{"formula": "Y2Zn5Al3", "sg": "P-4m2", "xc": "DFT (r2SCAN)", "N(E_F) [per eV per atom]": 0.32}
{"formula": "YGaSi", "sg": "I41md", "xc": "DFT (r2SCAN)", "Si 3p orbital occupancy per atom": 2.9, "band center ε_3p − E_F of occupied Si states [eV]": -4.03}